Calculated properties

ZnMgSe₂ (space group Cm), Cm order; GW (G0W0@r2SCAN); calculated energy band gap 3.29 eV
ErAlSi₂ (space group P-3m1); HSE06 hybrid DFT; calculated energy band gap 0.00 eV
W₅AlN₆ (space group P3m1); HISS+SOC; calculated energy band gap 0.00 eV
CuHg2AlSe4 (space group Cm), -1% uniaxial strain along [001]; HSE06 hybrid DFT; calculated energy band gap 0.65 eV
Ca₂MnO₃ (space group Immm), +3.6% uniaxial strain along [010]; OFR2; calculated energy band gap 1.85 eV
BiMoN₃ (space group Ama2), +1% uniaxial strain along [100]; HSE06 hybrid DFT; calculated energy band gap 1.36 eV
SiO₂ (space group Ia-3d), +1.5% biaxial strain in the (111) plane; DFT (PBEsol); calculated energy band gap 5.61 eV; vs measured: unstrained SiO2 (phase not stated): band gap = 8.95 eV
Na₂CaHfTe₄ (space group P2/m), +1% biaxial strain in the (010) plane; HLE16; calculated energy band gap 0.58 eV
half-Heusler DyAuPb; DFT (PBEsol); calculated energy band gap 0.00 eV
LaCuSb (space group P63/mmc), on the lattice of LaAuSb; HSE06 hybrid DFT; calculated energy band gap 0.00 eV
PdAu4Ag3 (space group I4/mmm), -1.2% biaxial strain in the (001) plane; HSE06 hybrid DFT; calculated energy band gap 0.00 eV
GeSnS₂Te₂ (space group P-3m1), on the lattice of HfSnS2Te2; HSE06+D3(BJ); calculated energy band gap 0.00 eV
MoPt2Se5Te (space group Cm), +1.5% uniaxial strain along [010], other dimensions held; PBE0; calculated energy band gap 1.05 eV
RuRhCo₂Al₄ (space group I4/mmm), +1.5% biaxial strain in the (001) plane, other dimensions held; SCAN+rVV10; calculated energy band gap 0.00 eV
BaLa₄Y₄ (space group I4/mmm); HSE06 hybrid DFT; calculated energy band gap 0.00 eV
FeCo₃Ge (space group Cmcm), at 4 GPa; HSE06 hybrid DFT; calculated energy band gap 0.00 eV
In₂GaBP₄ (space group Pmm2); MN12-SX; calculated energy band gap 1.13 eV
Sr₂ZrTiO₆ (space group P4/mmm); GW (G0W0@r2SCAN); calculated energy band gap 3.61 eV
BaLa₂PbO₆ (space group R-3); HSE06 hybrid DFT; calculated energy band gap 3.81 eV
Ni₃CuAl₂ (space group P3m1); HSE06 hybrid DFT; calculated energy band gap 0.00 eV
Y₂Ag₂ZrTiS₈ (space group C2/m); HSE06 hybrid DFT; calculated energy band gap 1.14 eV
K₂CuC₂O₆ (space group Fdd2), at 3 GPa; HLE16; calculated energy band gap 0.93 eV
Pt₃Cu₄ (space group R3m), at 3 GPa; TPSS; calculated energy band gap 0.00 eV
Mg₂Hg₂SSe₃ (space group R3m), -1.5% uniaxial strain along [1-100]; HSE06 hybrid DFT; calculated energy band gap 0.90 eV
PtAl₅ (space group P-3m1); r2SCAN meta-GGA; calculated energy band gap 0.00 eV
CrAg₄ (space group P-1); PBEsol+DMFT; calculated energy band gap 0.00 eV
Sr₂Cr₃As₂O₂ (space group I4/mmm), spins ferromagnetic; WC; calculated energy band gap 0.00 eV
Al₅N₃PAs (space group R3m), at 10 GPa; HSE06 hybrid DFT; calculated energy band gap 0.00 eV
Cs2NaNF6 (space group Fm-3m); WC; calculated energy band gap 2.92 eV
AlGaPSb (space group Pm); PBEsol+D3(BJ); calculated energy band gap 0.00 eV
Hf₄Fe₃Co (space group P4/mmm); HSE12s; calculated energy band gap 0.00 eV
PbSrNBr (space group R3m); HSE06 hybrid DFT; calculated energy band gap 2.37 eV